Calculated properties

Compound	Case	Theory	Remark	QCC C_Q for In-115 [MHz]
a-In–Ga–Zn–O with cation ratio In:Ga:Zn = 4:1:1	In atom (bonded to 4 O; to 5 O without the defect; 2.27 Å from the defect) at an O vacancy holding one H (charge -1; as H on metal; the missing O was bonded to 1 In and 2 Ga; nearest metals Zn at 1.7 Å, In at 1.8 Å, In at 2.3 Å, In at 2.4 Å and Ga at 3.5 Å)	HSE06 on r2SCAN geometries	such values missed their lab check, which had only other elements; a learned potential made the glass; metals trap two of the electrons, and in HSE06 such forms are almost never as stable as charge +1	289